DFT results

| Crystal | Symmetry | Case | Theory | Remark | Result |
|---|---|---|---|---|---|
| gaseous InMe2Br | - | name: bromodimethylindium | ωB97M-V without VV10//ωB97X-D3(BJ) | - | μ_tot 3.63 D |
| gaseous HfCl3(NHMe) | - | name: trichloro(methylamido)hafnium | ωB97M-V//ωB97X-D3(BJ) | - | nitrogen 2p content of the orbital vacated by vertical electron removal 70 %; hydrogen 1s content of the orbital vacated by vertical electron removal 9 %; chlorine 3p content of the orbital vacated by vertical electron removal 8 %; hafnium 5d content of the orbital vacated by vertical electron removal 8 %; root-mean-square radius of the orbital emptied on vertical ionisation 1.6 Å |
| CCHCHCHCCHC/Rh(111) | - | - | rev-vdW-DF2 | this method missed its lab check | ΔE_form (ref. CH4(g) and H2(g)) 6.67 eV |
| wurtzite AlN | P63mc | As on Al's site, charge -2 | r²SCAN | - | q_Bader(Al) averaged over 2 atoms 3.6 Å from the defect center 2.40 e; Q_Al (Bader, single atom at r = 4.6 Å from the defect centre) 2.42 e; q_Bader(N) averaged over 2 atoms 4.6 Å from the defect center -2.40 e; Q_N (Bader, single atom at r = 4.9 Å from the defect centre) -2.40 e |
| AlP | F-43m | C on Al's site at the intrinsic stacking fault on (111), charge +1, relative to its site in the bulk on the polar fault's lower-energy side | PBEsol on rescaled r2SCAN geometries (VASP) | not checked against measurements; uncertain by about 0.005 eV from the potential step across the fault | site energy ΔE in a hexagonal (h) stacking environment, 0.4 Å from the centre of the planar defect towards the cation-terminated face 0.040 eV; segregation energy E_seg (negative if favourable) in locally hexagonal stacking, 2.8 Å from the fault centre on the anion-face side 0.115 eV; site energy ΔE in a cubic stacking environment, 3.6 Å from the centre of the planar defect towards the cation-terminated face -0.022 eV |
| a-InGaO (In:Ga = 1:2) | - | O atom (bonded to 1 In and 2 Ga; to 1 In and 3 Ga without the defect; 3.58 Å from the defect) at interstitial H (charge +1; as a hydroxyl; nearest metals Ga at 2.5 Å, Ga at 2.6 Å, In at 2.7 Å, Ga at 2.7 Å and In at 2.9 Å) | HSE06 on r2SCAN geometries | such values missed their lab check; a learned potential made the glass; includes a lasting rearrangement of the glass | C_Q(¹⁷O) 3.65 MHz |
| reduced-density amorphous InGaZnO4 (ρ = 5.53 g cm⁻³) | - | In atom (neighbours O at 2.03, 2.09, 2.21 and 2.22 Å; nearest metal In at 3.04 Å; 2.26 Å from the defect) at an O vacancy (charge +1; the missing O was bonded to 4 In; nearest metals In at 2.2 Å, In at 2.3 Å, In at 2.5 Å, In at 2.5 Å and Ga at 3.5 Å) | HSE06 on r2SCAN geometries | not checked against measurements; a learned potential made the glass; this method's Ga and In couplings were 30 to 70% too small in two measured radicals; the isotropic part lacks core polarization; this form is never the stable one in HSE06 | isotropic hyperfine constant A_iso of ¹¹⁵In 1635 MHz; principal hyperfine parameter Aii of ¹¹⁵In (smallest in magnitude) 1583 MHz; ¹¹⁵In A-tensor principal value (middle by absolute value) 1588 MHz; principal value of A(¹¹⁵In) with the largest magnitude 1735 MHz |
| hexagonal gallium mononitride | - | As–vacancy defect pair (As_{N}–v_{Ga}), charge -2, spin 1/2, about Cs symmetry, nucleus: Ga with 4 N at 1.94 to 1.95 Å, 5.41 Å from the atom with the most spin, mean of 2 alike | PBEsol on HSE06 geometries | - | CQ(⁶⁹Ga) 2.81 MHz; N↑ − N↓ in the atom's Voronoi cell 0.004 electrons |